Calculated properties

formula	symmetry	system	method	volume [Å³/atom]
InAlPAs	Pmm2	-1.5% biaxial strain in the (001) plane	PW91	24.3
ordered Sn0.2Si0.8C	P3m1, trigonal	-	MACE-MPA-0 (machine-learned potential)	11.6